Calculated properties

Ag1 F4 Pd1 [C2/m] was studied in DFT-r2SCAN, where its electron mass (along b) equals 1.6 m_e, its electron mass (at 2° from the normal to the ab plane) equals 2.3 m_e and its electron mass (at 2° from a) equals 2.9 m_e.